DFT results

| Crystal | Symmetry | Method | Remark | ω_max(Γ) [cm⁻¹] |
|---|---|---|---|---|
| rhombohedral Ti₂Te₃ | R3̄m, no. 166 | rVV10 | without LO-TO splitting | 226 |
| orthorhombic W₂Ta | Cmmm, no. 65 | HSEsol | without LO-TO splitting | 219 |